DFT results

Task: estimate the r²SCAN result for triclinic Li6Pb2O7 (space group P-1, no. 2).
Answer: V/N 11.4 Å³ per atom